First-principles data

sudovikovite (platinum diselenide), +1% [11$\bar{2}$0] uniaxial strain
functional: r2SCAN+D3(BJ)
cell parameter a: 3.736 Å
length of lattice vector c: 5.154 Å
density: 9.354 g/cm³
⟨d$_{NN}$⟩: 2.513 Å
shortest center-to-vertex distance in the Se coordination polyhedron: 2.513 Å
first-shell Se bond distance (max.): 2.520 Å
measured: unstrained PtSe2 (CdI2 type, P-3m1): a = 3.73, c = 5.07 Å (X-ray diffraction); unstrained PtSe2 (P-3m1): density 9.53 g/cm³